HSE06-D3(BJ)//r²SCAN+rVV10 predicts that the reaction PH3(g) → PH2* + H* (dissociative adsorption) at the two atoms of one dimer (bare Si and bare Si) on otherwise Cl-passivated Si(001)-2×1 surface (2.36 nm² simulation cell) (remark: not checked against measurements) has an adsorption energy before reaction, E(adsorbed) − E(separated) of -1.64 eV and a ΔE_rxn from the separated reactants to the product of -2.62 eV.